* La2PSe [P4/mmm], on the lattice of La2AsSe: HSE06 calculated band gap 0.0 eV
* Sn7Ge [I-42m]: LDA volume 25 Å³ per atom
* wurtzite gallium arsenide, (112̄0) biaxial strain, ε∥ = -1.5%, ε⊥ = 0: r²SCAN energy relative to the unstrained cell 6.318 meV/atom, mean in-plane stress, positive in tension -2.919 GPa
* Cu₇Te [Fm3̄m, cubic]: PBEsol volume 13 Å³ per atom
* BaAu₂GaGe [I4̄m2, tetragonal]: PBEsol bulk modulus 74 GPa
* Ca₂AgIn [P4/mmm, tetragonal]: r²SCAN volume 27 Å³ per atom
* PtPN [P213]: HISS mean electron effective mass 0.64 electron masses
* Mg₂PbSiAs₄ [I4̄, tetragonal]: HSE06 elastic Debye temperature 267.0 K
* V₅Ga [Cmmm, orthorhombic]: r²SCAN density of states within about 0.2 eV of the Fermi level 0.937 states/eV per atom
* MnCoRuSn [Pmmm]: r²SCAN volume 14 Å³ per atom
* NaAlPo₂ [I4/mcm, tetragonal]: PBEsol calculated band gap 0.8 eV
* magnesium hafnate (MgHfO₃) [R3c, rhombohedral]: TPSS calculated smallest direct gap 5.312 eV
* NaCd2InBr6 [R3]: r²SCAN formation energy -1.2 eV per atom
* In₅NP₃As [Imm2, orthorhombic], -1% [100] uniaxial strain: r2SCAN+D3(BJ) calculated smallest direct gap 0.183 eV
* Al₄NAs₃ [Amm2, orthorhombic], (010) biaxial strain, ε∥ = +3%, ε⊥ = 0: r²SCAN (remark: doubtful: the average over energy may be far from the value at the Fermi level itself, and can even change the other way) density of states within about 0.2 eV of the Fermi level 0.079 states/eV per atom
* La3GaC [Pm-3m]: PBEsol formation energy -0.2 eV per atom